{"compound": "K3NbO8", "space_group": "I-42m", "method": "GLLB-SC", "CBM effective mass [m_0]": 4.28}
{"compound": "RbCdBr3", "space_group": "Pm-3m", "method": "r2SCAN meta-GGA", "CBM effective mass [m_0]": 0.19}
{"compound": "ordered InSe0.25S0.75", "space_group": "P-3m1", "system": "under biaxial strain of +2% in the (0001) plane, other dimensions fixed", "method": "PBE+D3(BJ)", "CBM effective mass [m_0]": 0.10}
{"compound": "YGaAl2O6", "space_group": "Cm", "method": "DFT (PBEsol)", "CBM effective mass [m_0]": 0.36}
{"compound": "Sr3Si2Sb4", "space_group": "C2/c", "method": "DFT (PBEsol)", "remark": "doubtful", "CBM effective mass [m_0]": 0.46}
{"compound": "Na3LiNb4O12", "space_group": "C2", "method": "r2SCAN meta-GGA", "CBM effective mass [m_0]": 3.04}
{"compound": "MoSSe", "space_group": "P-6m2", "method": "GLLB-SC", "CBM effective mass [m_0]": 0.59}
{"compound": "RbTaO3", "space_group": "Amm2", "method": "DFT (PBE)", "CBM effective mass [m_0]": 0.50}
{"compound": "CrI2", "space_group": "P21", "system": "-1% uniaxial strain along [100]", "method": "PBE+D3(BJ)", "remark": "doubtful: the gap is so narrow that the bands may be inverted", "CBM effective mass [m_0]": 0.87}
{"compound": "TaSbO5", "space_group": "I4mm", "method": "LAK", "CBM effective mass [m_0]": 0.88}
{"compound": "LiSbCr4O8", "space_group": "Imm2", "method": "PW91", "CBM effective mass [m_0]": 0.83}
{"compound": "In3GaSe3S", "space_group": "P3m1", "method": "r2SCAN+D4", "CBM effective mass [m_0]": 0.13}
{"compound": "SrSnTi2O6", "space_group": "P4/mmm", "system": "at 8 GPa", "method": "DFT (PBE)", "CBM effective mass [m_0]": 0.59}
{"compound": "BaPbHf2O6", "space_group": "I4mm", "method": "mBJ", "CBM effective mass [m_0]": 0.51}
{"compound": "Ca3ZnO4", "space_group": "Pm-3m", "method": "LDA (VWN)", "CBM effective mass [m_0]": 0.19}
{"compound": "CuAlTe2", "system": "2D sheet, uniaxially strained in-plane by +3%, normal to a shortest lattice vector", "method": "GLLB-SC", "CBM effective mass [m_0]": 0.20}